Simulation summary

tetragonal TlTcZr2 (P4/mmm, no. 123) was studied in r2SCAN meta-GGA, where its bulk resistivity times mean free path along the axis where the product is largest equals 28.2 ×10⁻¹⁶ Ω m². orthorhombic RhMgLa (Pnma, no. 62) was studied in r2SCAN meta-GGA, where its bulk resistivity times mean free path along the axis where the product is largest equals 43.1 ×10⁻¹⁶ Ω m². hexagonal TaInS2 (P63/mmc, no. 194) was studied in r2SCAN meta-GGA, where its bulk resistivity times mean free path along the axis where the product is largest equals 38.9 ×10⁻¹⁶ Ω m². Within r2SCAN meta-GGA, tetragonal GaSc2YO (P4/mmm, no. 123) is found to have a bulk resistivity times mean free path along the axis where the product is largest of 13.4 ×10⁻¹⁶ Ω m².